Within r2SCAN, PtZnSi (Pnma) is found to have a reflectance at 450 nm of 48 %, a reflectance at 550 nm of 49 %, a reflectance at 633 nm of 56 % and a reflectance at 650 nm of 58 %. BaPd2As2 (P21/m) was studied in r2SCAN, where its reflectance at 450 nm equals 23 %, its reflectance at 550 nm equals 47 %, its reflectance at 633 nm equals 55 % and its reflectance at 650 nm equals 57 %. Within r2SCAN, Pd2Ag5Au2 (P-1) is found to have a reflectance at 450 nm of 52 %, a reflectance at 550 nm of 57 %, a reflectance at 633 nm of 63 % and a reflectance at 650 nm of 65 %. Within r²SCAN+rVV10, Ba4GeSI2 (P2/m) is found to have a reflectance at 450 nm of 20 %, a reflectance at 550 nm of 22 %, a reflectance at 633 nm of 21 % and a reflectance at 650 nm of 21 %. Within r2SCAN, Tb2Ni2Sn (P4/mbm) is found to have a reflectance at 450 nm of 55 %, a reflectance at 550 nm of 52 %, a reflectance at 633 nm of 57 % and a reflectance at 650 nm of 57 %. Within r2SCAN, TaRh2Pt4 (C2/m) is found to have a reflectance at 450 nm of 62 %, a reflectance at 550 nm of 66 %, a reflectance at 633 nm of 69 % and a reflectance at 650 nm of 70 %. Within r2SCAN, LaRhAsN (P4/nmm) is found to have a reflectance at 450 nm of 35 %, a reflectance at 550 nm of 33 %, a reflectance at 633 nm of 31 % and a reflectance at 650 nm of 32 %. BiTeS (C2/m) was studied in r²SCAN+rVV10, where its reflectance at 450 nm equals 45 %, its reflectance at 550 nm equals 40 %, its reflectance at 633 nm equals 41 % and its reflectance at 650 nm equals 41 %. Within r2SCAN, Pd2InAl (P2_1) is found to have a reflectance at 450 nm of 55 %, a reflectance at 550 nm of 54 %, a reflectance at 633 nm of 54 % and a reflectance at 650 nm of 55 %. Sr2CuAu6Al (C2/m) was studied in r2SCAN, where its reflectance at 450 nm equals 56 %, its reflectance at 550 nm equals 59 %, its reflectance at 633 nm equals 60 % and its reflectance at 650 nm equals 61 %. TaWCrMn (F-43m) was studied in r2SCAN, where its reflectance at 450 nm equals 61 %, its reflectance at 550 nm equals 62 %, its reflectance at 633 nm equals 65 % and its reflectance at 650 nm equals 65 %. Within r2SCAN, Ca6Zn5Ga (Cmmm) is found to have a reflectance at 450 nm of 59 %, a reflectance at 550 nm of 55 %, a reflectance at 633 nm of 49 % and a reflectance at 650 nm of 51 %. Within r2SCAN, Cu5GaSi (Cmcm) is found to have a reflectance at 450 nm of 60 %, a reflectance at 550 nm of 60 %, a reflectance at 633 nm of 67 % and a reflectance at 650 nm of 68 %. Mg5Ag4Ga (P4/mmm) was studied in r2SCAN, where its reflectance at 450 nm equals 80 %, its reflectance at 550 nm equals 82 %, its reflectance at 633 nm equals 76 % and its reflectance at 650 nm equals 77 %. Within r2SCAN, Ac2Ir5B4 (Fmmm) is found to have a reflectance at 450 nm of 43 %, a reflectance at 550 nm of 51 %, a reflectance at 633 nm of 53 % and a reflectance at 650 nm of 53 %. Within r2SCAN, MgTaIr2 (Pmmm) is found to have a reflectance at 450 nm of 49 %, a reflectance at 550 nm of 48 %, a reflectance at 633 nm of 50 % and a reflectance at 650 nm of 51 %.